Computed values

rhombohedral InGaZnO₄ (R3m) with Pb substituting for 11.1% of the Ga (1.4×10²¹ dopants per cm³), layered Ga/Zn ordering, periodically repeated neutral impurities, r2SCAN lattice of the pure host crystal, spin-orbit coupling not included
functional: TASK on r2SCAN geometries
remark: not checked against measurements
theoretical mean energy of the minority-spin Pb s level in the gap (above the valence band edge): 2.26 eV
theoretical bottom of the minority-spin Pb s level in the gap (above the valence band edge): 2.15 eV
theoretical top of the minority-spin Pb s level in the gap (above the valence band edge): 2.35 eV
filling of the minority-spin Pb s level in the gap: 0.0 %
share on Pb of the minority-spin Pb s level in the gap: 35 %